Computed values

MoWFe2As4 (molybdenum tungsten iron arsenide) in Pm, monoclinic by PET-OMat-S (machine-learned potential) → formation energy -0.08 eV per atom
SrGaTaS5 (strontium gallium tantalum sulfide) in C2/c, monoclinic by DFT-PBEsol → formation energy -1.12 eV per atom